ordered Sc₀.₂₅Ga₀.₂₅Al₀.₅N in #111, (001) in-plane biaxial strain of +1.5% by r2SCAN+rVV10 → strain energy Es 3.234 meV/atom, average in-plane stress (tensile positive) 3.005 GPa
ScVF₆ in #225 by DFT-HSE06 → total magnetic moment per atom 0.25 μB per atom
BaNi₂Cd in #166 by DFT-PBEsol → V/N 22.1 Å³ per atom
ordered Sc₀.₂In₀.₈N in #119 by B3PW91 → calculated lowest direct band-gap energy E_dir 1.581 eV